Calculated properties

[r²SCAN] monoclinic PtAuZn in P2/m: Pt-site Vzz = 10.5 ×10²¹ V/m², asymmetry parameter of the electric field gradient at Pt = 0.09
[r²SCAN] rhombohedral Mg4Pt2Zn in R-3m: Pt-site Vzz = 2.01 ×10²¹ V/m², asymmetry parameter of the electric field gradient at Pt = 0.00
[r²SCAN] hexagonal LaPdAuSn in P63mc: Au-site Vzz = 6.26 ×10²¹ V/m², asymmetry parameter of the electric field gradient at Au = 0.00, absolute value of the nuclear quadrupole coupling constant of gold = 82.8 MHz, highest pure quadrupole resonance frequency of gold = 41.4 MHz
[r²SCAN] Ag6AuSb in P4/mmm: Au-site Vzz = -6.61 ×10²¹ V/m², asymmetry parameter of the electric field gradient at Au = 0.00, absolute value of the nuclear quadrupole coupling constant of gold = 87.5 MHz, highest pure quadrupole resonance frequency of gold = 43.7 MHz
[r²SCAN] orthorhombic IrSi2 in Cmce: Ir-site Vzz = -4.60 ×10²¹ V/m², asymmetry parameter of the electric field gradient at Ir = 0.31, absolute value of the nuclear quadrupole coupling constant of iridium = 90.8 MHz, highest pure quadrupole resonance frequency of iridium = 46.1 MHz
[r²SCAN] monoclinic TaNbAu in P21/m: Au-site Vzz = 6.76 ×10²¹ V/m², asymmetry parameter of the electric field gradient at Au = 0.22, absolute value of the nuclear quadrupole coupling constant of gold = 89.3 MHz, highest pure quadrupole resonance frequency of gold = 45.0 MHz
[r²SCAN] triclinic Ac2AuIrO8 in P-1: Au-site Vzz = -21.0 ×10²¹ V/m², asymmetry parameter of the electric field gradient at Au = 0.96, absolute value of the nuclear quadrupole coupling constant of gold = 278 MHz, highest pure quadrupole resonance frequency of gold = 159 MHz
[r²SCAN] monoclinic Sr3CaCu2 in C2/m: Ca-site Vzz = 1.88 ×10²¹ V/m², asymmetry parameter of the electric field gradient at Ca = 0.41, absolute value of the nuclear quadrupole coupling constant of calcium = 1.86 MHz, highest pure quadrupole resonance frequency of calcium = 0.391 MHz